HfNbS4, sheet, on the lattice of HfNbSe4 by PBEsol → work function 5.4 eV
Zr2Ti2CrN5 (zirconium titanium chromium nitride) (Immm) by PBEsol → magnetic moment 0.3 μB/atom
Sr2HfTiO6 (strontium hafnium titanium oxide) (P4/mmm) by PBEsol → volume 13 Å³/atom
TiTaSi2 (titanium tantalum silicide) (P-6m2), +2.4% [001] uniaxial strain by PBEsol → lattice constant a 2.947 Å, lattice constant c 8.225 Å, density 7.781 g/cm³, mean distance to the nearest neighbour 2.646 Å, shortest distance from Ti to its first shell of neighbours 2.634 Å, longest distance from Ti to its first shell of neighbours 2.947 Å